Simulation summary

compound  system  functional  remark  ¹¹⁵In isotropic hyperfine coupling constant [MHz]  ¹¹⁵In HFCC (smallest-magnitude principal component) [MHz]  ¹¹⁵In HFCC (intermediate-magnitude principal component) [MHz]  ¹¹⁵In hyperfine coupling tensor principal component (largest in magnitude) [MHz]
low-density a-InGaZnO₄ (ρ = 4.75 g/cm³)  In atom (neighbours O at 2.04, 2.06, 2.07 and 2.09 Å; nearest metal In at 3.04 Å; 2.32 Å from the defect) at an O vacancy (charge +1; the missing O was bonded to 2 In and 1 Ga; nearest metals Ga at 1.8 Å, In at 2.3 Å, In at 2.6 Å, Zn at 2.7 Å and Ga at 3.1 Å)  r2SCAN  not checked against measurements; a learned potential made the glass; this method's Ga and In couplings were 30 to 70% too small in two measured radicals; the isotropic part lacks core polarization; this form is never the stable one in HSE06  258  244  248  280